CdCuCsTe2 in #119 | DFT-r2SCAN | heat of formation: -0.66 eV per atom